Simulation summary

Formula; Space group; System; Theory; Remark; Result
MgPd3Au12; P4/mmm; -; vdW-DF3-opt2; -; density of states within about 0.4 eV of the Fermi energy 0.332 states/eV per atom
Na2PdH6 (sodium palladium hydride); #225; -; HSE12s; -; "theoretical minimum direct band gap 4.735 eV; orientationally averaged effective hole mass (harmonic average) 0.964 m_e"
CsLiSeO4; #216; (110) face, 5.8 Å thick layer; hybrid DFT (HSE06); -; theoretical E_gap 5.93 eV
MgCdSeTe; #9; (010) face, 17.6 Å thick layer; DFT (LDA); -; electron affinity χ 4.29 eV
RaS2 (radium sulfide); #15; (010) face, 4.8 Å thick layer; DFT (r2SCAN); doubtful: it includes the strain energy of another functional's geometry; γ_surf 0.45 J m-2
Hf4NiPtSi6 (hafnium nickel platinum silicide); #42; -; hybrid DFT (HSE06); -; density of states within about 0.4 eV of the Fermi energy 0.204 states/eV per atom
Ca2LaSbO6; #14; (001) face, 4.1 Å thick layer; HISS+SOC; -; theoretical E_gap 3.58 eV
Rh2Pd intermetallic; #139; (100) face, 4.0 Å thick layer; BLYP; -; work function 4.37 eV